First-principles data

Compound & Case & Method & Remark & Energy relative to the polar Pca21 phase [meV per formula unit] \\
\hline
(Al, H)-codoped Pbcn HfO2 with 6.25% of the cations replaced by Al and 3.12% of the anions by H & zero stress, one Hf30Al2O62H2 special quasirandom structure (SQS) & DFT (LDA) & not checked against measurements & 113.4 \\